Computed values

Q: What does r2SCAN meta-GGA give for Fe13Ir3 (P4/mmm)?
A: The density of states within about 0.4 eV of the Fermi level is 0.550 states/eV per atom, the spin polarisation near the Fermi level is -34.53 % and the largest spin moment on one atom is 2.992 μB.

Task: estimate the DFT-LDA result for the (101) surface of tetragonal TlS (I4/mcm) (10.2 Å film).
Answer: electron affinity 3.97 eV

Task: estimate the HISS result for the Ba(Ti) defect (6-fold site) in Ti3C2Si MAX phase (1 out of 24).
Answer: density of states within about 0.4 eV of the Fermi level 0.251 states/eV per atom

Q: What does r2SCAN meta-GGA give for a CoPtSi(110) slab (F-43m) (film thickness 5.8 Å)?
A: The magnetic moment is 0.38 μB/atom.

Q: What does SOGGA give for the neutral O(i) defect in gold (Au) (R-3m) (27-site supercell, all Δμ = 0 relative to the elemental phases) (remark: doubtful: it includes the strain energy of another functional's geometry)?
A: The formation energy is 1.26 eV.

Q: What does HSE06 hybrid DFT give for Ta2W3 (P4/mmm) (remark: doubtful: it includes the strain energy of another functional's geometry)?
A: The formation energy is -0.10 eV/atom.

Task: estimate the HSE06 hybrid DFT result for the neutral V(Ca) defect in CaMg2S3 (Immm) (30-atom simulation cell) (remark: doubtful: the k-mesh, or the interpolation on it, may be too coarse).
Answer: theoretical widest gap near the Fermi level 4.063 eV, net spin moment of the cell 0.250 μB and largest spin moment on one atom 0.031 μB

Q: What does DFT (PBEsol) give for the neutral In(P) defect (site 5 of 5) in In2Al6P5As3 (P3m1) (48-site supercell, all Δμ = 0 relative to the elemental phases)?
A: The formation energy is 3.78 eV.

Q: What does MACE-MPA-0 (machine-learned potential) give for BaCa3Sb2O (I4mm)?
A: The bulk modulus is 40 GPa.

Q: What does DFT (PBEsol) give for the (010) surface of Zr3Pt3ZnAl2 (Amm2) (12.2 Å film)?
A: The theoretical band gap is 0.00 eV.

Q: What does optB88-vdW give for the Sb(Te) defect (site 3 of 3) in Sr2GeTe4 (Ama2) (1 out of 16) (remark: doubtful: it includes the strain energy of another functional's geometry)?
A: The substitution energy is 1.46 eV.

Task: estimate the r2SCAN meta-GGA result for a neutral V vacancy (site 1 of 4) in V15Al (Pm-3m) (32-atom cell).
Answer: density of states within about 0.4 eV of the Fermi level 1.368 states/eV per atom